Computed values

Task: estimate the PBEsol result for Ba2MgCl4I2 (#139) (at 2 GPa).
Answer: hole mass (harmonic mean over directions) 1.103 m_e